First-principles data

Sn₂GeSi (space group R3m), Sb(Sn) (next to 1 Ge and 3 Si), doped with 6.25% antimony by DFT (r2SCAN) -> lattice constant a 4.305 Å, c 42.10 Å, average nearest-neighbor distance at the 4-coordinate dopant site 2.679 Å, per-atom volume change ΔV/V_0 0.783 %
Ti₂SiGe (space group C2/m), (010) slab, film thickness 9.1 Å by WC (remark: doubtful: it includes the strain energy of another functional's geometry) -> surface energy γ 1.77 J/m²